{"formula": "monoclinic FeNb2Te5S", "sg": "Cm", "xc": "MACE-MPA-0 (machine-learned potential)", "remark": "doubtful: it includes the strain energy of another functional's geometry", "mixing enthalpy with respect to C2/m FeNb2S6 and C2/m FeNb2Te6 [meV per atom]": 11.15}